DFT results

[MACE-MPA-0+D3(BJ) (machine-learned potential)] Ga4SrO7 (space group C2/c), uniaxially strained by +1.6% along [001], zero transverse strain: frequency of the lowest Γ-point optical mode (negative values denote imaginary frequencies) = 69.38 cm^-1
[MACE-MPA-0 (machine-learned potential)] TiW4N5 (space group P-6m2): frequency of the lowest Γ-point optical mode (negative values denote imaginary frequencies) = 61.22 cm^-1
[LAK] AlCoCaSi2 (space group I-4m2): enthalpy of formation = -0.3 eV per atom
[vdW-DF-cx] NiRh2InC (space group P4/mmm), in the unit cell of MgRh2NiC: net magnetic moment μ = 0.0 Bohr magnetons per atom